| formula | case | method | remark | energy of the transition state with respect to the separated reactants [eV] | activation barrier relative to the adsorbed state [eV] |
|---|---|---|---|---|---|
| amorphous SiO2 with 4.1 OH/nm² | reaction [C6H4N3]* + Ru(tmm)(CO)3 → [C6H4N3]Ru(tmm)(CO)2* + CO (Ru(tmm)(CO)3 = tricarbonyl(trimethylenemethane)ruthenium) at a full inhibitor layer of benzotriazole (bound by benzotriazole + OH* → C6H4N3* + H2O; 2.1 per nm²), surface cell area 1.45 nm² | HSE06-D3(BJ)//r²SCAN+rVV10 | not checked against measurements; from a constrained structure, not a true saddle; one patch of a glass that a learned potential made; the slab has a lower form; the true top may be higher | 0.39 | 1.23 |